Calculated properties

## monoclinic HfZrO4(102) [ferroelectric hafnia (210)]/YTaO4(001) heterojunction, coincidence cell 2
r2SCAN+rVV10 with HSE06 band edges results
valence offset (film less substrate): 0.736 eV
conduction offset (film less substrate): 0.824 eV

## CuBS2(110)/XeF3(10-1) interface
r2SCAN+rVV10 results
work of separation: 1.14 J/m²
shortest distance across: 1.36 Å
interface dipole: -1.16 eV

## bilayer with GeI2 on top of W0.25Mo0.75Se2
HSE06 with r2SCAN's spin-orbit shift results
theoretical lower sheet's gap: 1.78 eV
theoretical upper sheet's gap: 2.66 eV

## ZnO (space group F-43m)
r2SCAN+rVV10 results
bulk modulus: 154 GPa
expt.: ZnO (zincite, P63mc): bulk modulus 139.4 GPa (polycrystal, 298 K, adiabatic, 99% dense, ultrasonic interferometry)